First-principles data

Crystal & Case & Method & Remark & Nearest-neighbor distance from the molecule's Cl to surface Hf [Å] & Nearest-neighbor distance from the molecule's Hf to inhibitor S [Å] & Nearest-neighbor distance from the molecule's Hf to surface O [Å] & Δz of the precursor's Hf from the undisturbed layer's top heavy atom, positive above it [Å] & Bader charge of the adsorbate [e] \\
\hline
non-crystalline HfO₂ with 6.7 surface OH groups per square nanometer & HfCl4 adsorbed on a full inhibitor layer of hexanethiol (bound by HexSH + OH* → C6H13S* + H2O; 4.2 per nm²), less one molecule per cell,, 1.19 nm² cell & r2SCAN+rVV10 & one patch of a glass that a learned potential made & 2.90 & 2.71 & 2.13 & -6.5 & -0.19 \\